Simulation summary

In_S defect in a free-standing 2H-MoS2 monolayer
functional: r2SCAN+rVV10
remark: not checked against measurements
formation energy when neutral (from solid In and α-S): 2.98 eV